optB88-vdW predicts that a LaIrAl2(001) slab (space group Cmcm) (thickness t = 14.6 Å) (remark: doubtful: it includes the strain energy of another functional's geometry) has a γ_surf of 1.47 J/m². PET-OMAD-S (machine-learned potential) predicts that a ZrCuGa(110) slab (space group F-43m) (thickness t = 12.5 Å) has a γ_surf of 1.91 J/m². r2SCAN+SOC gives an IrPt2(10-10) slab (space group P-3m1) (thickness t = 7.2 Å) a γ_surf of 2.05 J/m². r2SCAN meta-GGA gives a Hf4Se(100) slab (space group I-42d) (thickness t = 4.1 Å) a γ_surf of 1.81 J/m². HISS gives the (10-11) surface of Au4InGa2 (space group R-3m) (3.6 Å film) (remark: doubtful: it includes the strain energy of another functional's geometry) a γ_surf of 0.53 J/m². r2SCAN meta-GGA gives the (010) surface of NbPtGe (space group Pnma) (7.9 Å film) a γ_surf of 2.02 J/m². DFT (PBEsol) gives a La2Ru2Al(100) slab (space group Immm) (thickness t = 6.0 Å) a γ_surf of 1.31 J/m². SOGGA gives the (100) surface of MgPd2Ag6 (space group C2/m) (11.5 Å film) (remark: doubtful: it includes the strain energy of another functional's geometry) a γ_surf of 1.34 J/m². MEAM (force field) gives a Mn2FeCo(11-20) slab (space group R3m) (thickness t = 7.3 Å) a γ_surf of 1.84 J/m². HSE12 gives a FeBi2(101) slab (space group I4/mcm) (thickness t = 10.9 Å) (remark: doubtful: it includes the strain energy of another functional's geometry) a γ_surf of 0.35 J/m². MACE-MPA-0 (machine-learned potential) predicts that a Co2Pt3(110) slab (space group I4/mmm) (thickness t = 5.7 Å) has a γ_surf of 2.07 J/m². DFT-LDA gives an Y3Sc2InN6(010) slab (space group Cmmm) (thickness t = 14.2 Å) (remark: doubtful: it includes the strain energy of another functional's geometry) a γ_surf of 1.35 J/m². PET-OMat-S (machine-learned potential) gives a ScAuZnIn(110) slab (space group F-43m) (thickness t = 11.7 Å) a γ_surf of 0.79 J/m². WC predicts that a CdZrF6(001) slab (space group Fm-3m) (thickness t = 8.4 Å) (remark: doubtful: it includes the strain energy of another functional's geometry) has a γ_surf of 0.28 J/m². r2SCAN meta-GGA predicts that an Ir2In3(0001) slab (space group P-3m1) (thickness t = 5.5 Å) has a γ_surf of 1.16 J/m². PET-OMat-S (machine-learned potential) predicts that an In3Se2S2(001) slab (space group C2/m) (thickness t = 6.6 Å) has a γ_surf of 0.17 J/m². HSE06 hybrid DFT gives an Y2ZnSn(100) slab (space group P2_1/m) (thickness t = 11.2 Å) (remark: doubtful: it includes the strain energy of another functional's geometry) a γ_surf of 1.23 J/m². r2SCAN meta-GGA predicts that the (100) surface of AuSn4Sb2 (space group C2/m) (5.9 Å film) has a γ_surf of 0.16 J/m². r2SCAN meta-GGA predicts that the (100) surface of Sr2Ca2Mg (space group I4/mmm) (6.2 Å film) (remark: doubtful: it includes the strain energy of another functional's geometry) has a γ_surf of 0.54 J/m². vdW-DF3-opt2 gives a PdAuIn4(101) slab (space group P4/mmm) (thickness t = 11.1 Å) (remark: doubtful: it includes the strain energy of another functional's geometry) a γ_surf of 0.77 J/m². DFT (PBEsol) gives the (0001) surface of Co3Ga2Al2 (space group R-3m) (12.8 Å film) a γ_surf of 1.58 J/m². r2SCAN meta-GGA predicts that a La3Ni2Si3(001) slab (space group Cmcm) (thickness t = 7.6 Å) has a γ_surf of 1.33 J/m². r2SCAN meta-GGA predicts that an ordered Rb0.5Li0.5Cl(100) slab (space group Cmcm) (thickness t = 4.1 Å) has a γ_surf of 0.24 J/m². r2SCAN meta-GGA gives the (10-10) surface of wurtzite BP (space group P63mc) (11.0 Å film) a γ_surf of 1.60 J/m². PET-OMAD-S (machine-learned potential) predicts that an Au3InSbBi(010) slab (space group P2_1/m) (thickness t = 6.1 Å) has a γ_surf of 0.64 J/m². r2SCAN+SOC predicts that a Ti4InSnC2(11-20) slab (space group P-6m2) (thickness t = 4.7 Å) (remark: doubtful: it includes the strain energy of another functional's geometry) has a γ_surf of 2.20 J/m². SCAN+rVV10 gives a MoFeRhNi(100) slab (space group I-4m2) (thickness t = 9.1 Å) (remark: doubtful: it includes the strain energy of another functional's geometry) a γ_surf of 3.14 J/m². MS-PBEl predicts that an Ag2ClF2(001) slab (space group Fddd) (thickness t = 4.7 Å) (remark: doubtful: it includes the strain energy of another functional's geometry) has a γ_surf of 0.12 J/m². DFT-LDA predicts that the (001) surface of IrAg2Zn8 (space group Immm) (11.4 Å film) (remark: doubtful: it includes the strain energy of another functional's geometry) has a γ_surf of 1.57 J/m². vdW-DF3-opt1 gives the (100) surface of TaAu5 (space group C2/m) (11.9 Å film) (remark: doubtful: it includes the strain energy of another functional's geometry) a γ_surf of 1.19 J/m². r2SCAN+D4 predicts that a Mg2AgInS4(010) slab (space group Cm) (thickness t = 4.1 Å) has a γ_surf of 0.54 J/m². r2SCAN meta-GGA gives a Ru4FeAl5(110) slab (space group P4/mmm) (thickness t = 6.3 Å) (remark: doubtful) a γ_surf of 2.27 J/m².